Calculated properties

the aqueous [SiO(C3H4O3)(OH)2]²⁻ ion (tetrahedral, singlet, ligand bound by 1 alcohol O; ligand, in any protonation state: L-lactate) was studied in ωB97M-V/SMD//B3LYP-D4 with no outer waters, where its Wiberg bond order from Si to the ligand's alcohol O equals 0.63, its Wiberg bond order from Si to oxo equals 1.10, its lowest Wiberg bond order from Si to hydroxide equals 0.67 and its highest Wiberg bond order from Si to hydroxide equals 0.69.